DFT results

monoclinic Au$_{2}$CdSe$_{2}$SnTe$_{2}$ in C2 was studied in r2SCAN+rVV10, where its highest hole effective mass in any crystal direction equals 1.59 m_e, its VB1–VB2 splitting at the VBM equals 0.61 eV, its minimum splitting between the top two valence bands near the VBM equals 0.24 eV and its splitting between the spin-up and spin-down valence band maxima equals 0.00 eV.

Mg5SeS4 in R-3m was studied in a calculation of effective masses (r2SCAN on HSE06's structure, without spin-orbit coupling) (remark: or more), where its highest hole effective mass in any crystal direction equals 50 m_e.

Within r2SCAN meta-GGA, tetragonal AgAl$_{2}$CuTe$_{4}$ in I-4 is found to have a highest hole effective mass in any crystal direction of 0.73 m_e, a VB1–VB2 splitting at the VBM of 0.11 eV, a minimum splitting between the top two valence bands near the VBM of 0.04 eV and a splitting between the spin-up and spin-down valence band maxima of 0.00 eV.

Within r2SCAN meta-GGA, tetragonal Ba$_{3}$O$_{5}$Si in I4/mcm (remark: or more) is found to have a highest hole effective mass in any crystal direction of 50 m_e.

Within r2SCAN+rVV10, PrCuS2 in P21/c is found to have a highest hole effective mass in any crystal direction of 1.62 m_e, a VB1–VB2 splitting at the VBM of 0.08 eV, a minimum splitting between the top two valence bands near the VBM of 0.00 eV and a splitting between the spin-up and spin-down valence band maxima of 0.00 eV.

Within r2SCAN meta-GGA, monoclinic GaO$_{3}$Sc in C2/m is found to have a highest hole effective mass in any crystal direction of 10 m_e, a VB1–VB2 splitting at the VBM of 0.28 eV, a minimum splitting between the top two valence bands near the VBM of 0.22 eV and a splitting between the spin-up and spin-down valence band maxima of 0.00 eV.

Within r2SCAN+rVV10, orthorhombic AsBiCd$_{2}$O$_{6}$ in Cmc2$_{1}$ (remark: or more) is found to have a highest hole effective mass in any crystal direction of 50 m_e.

Within r2SCAN meta-GGA, trigonal MgS$_{5}$Zn$_{4}$ in P3m1 (remark: or more) is found to have a highest hole effective mass in any crystal direction of 50 m_e.

tetragonal In$_{2}$O$_{6}$Sr$_{3}$ in I4/mmm was studied in a calculation of effective masses (r2SCAN on HSE06's structure, without spin-orbit coupling) (remark: or more), where its highest hole effective mass in any crystal direction equals 50 m_e.

Within r2SCAN meta-GGA, rhombohedral Ge$_{16}$O$_{48}$PbZn$_{15}$ in R3 is found to have a highest hole effective mass in any crystal direction of 13.32 m_e, a VB1–VB2 splitting at the VBM of 1.82 eV, a minimum splitting between the top two valence bands near the VBM of 1.71 eV and a splitting between the spin-up and spin-down valence band maxima of 0.00 eV.

Within r2SCAN+rVV10, tetragonal AgBaFTe in P4/nmm is found to have a highest hole effective mass in any crystal direction of 41.26 m_e, a VB1–VB2 splitting at the VBM of 0.00 eV, a minimum splitting between the top two valence bands near the VBM of 0.00 eV and a splitting between the spin-up and spin-down valence band maxima of 0.00 eV.

Within r2SCAN meta-GGA, trigonal CaO$_{5}$Zn$_{4}$ in P3m1 (remark: or more) is found to have a highest hole effective mass in any crystal direction of 50 m_e.

Within r2SCAN+rVV10, AlGeO3 in P-31m is found to have a highest hole effective mass in any crystal direction of 1.90 m_e, a VB1–VB2 splitting at the VBM of 0.81 eV, a minimum splitting between the top two valence bands near the VBM of 0.71 eV and a splitting between the spin-up and spin-down valence band maxima of 0.00 eV.

SrMg2As2 in P-3m1 was studied in r2SCAN meta-GGA, where its highest hole effective mass in any crystal direction equals 0.69 m_e, its VB1–VB2 splitting at the VBM equals 0.00 eV, its minimum splitting between the top two valence bands near the VBM equals 0.00 eV and its splitting between the spin-up and spin-down valence band maxima equals 0.00 eV.

Within r2SCAN meta-GGA, tetragonal CdP$_{2}$ is found to have a highest hole effective mass in any crystal direction of 1.25 m_e, a VB1–VB2 splitting at the VBM of 0.41 eV, a minimum splitting between the top two valence bands near the VBM of 0.13 eV and a splitting between the spin-up and spin-down valence band maxima of 0.00 eV.

tetragonal AgAlTe$_{2}$ in I-42d was studied in r2SCAN+rVV10, where its highest hole effective mass in any crystal direction equals 0.70 m_e, its VB1–VB2 splitting at the VBM equals 0.19 eV, its minimum splitting between the top two valence bands near the VBM equals 0.12 eV and its splitting between the spin-up and spin-down valence band maxima equals 0.00 eV.

Within r2SCAN meta-GGA, WN2 in P6422 is found to have a highest hole effective mass in any crystal direction of 1.06 m_e, a VB1–VB2 splitting at the VBM of 0.02 eV, a minimum splitting between the top two valence bands near the VBM of 0.00 eV and a splitting between the spin-up and spin-down valence band maxima of 0.00 eV.

Within r2SCAN meta-GGA, monoclinic KLaS$_{4}$Si in P2$_{1}$ (remark: or more) is found to have a highest hole effective mass in any crystal direction of 50 m_e.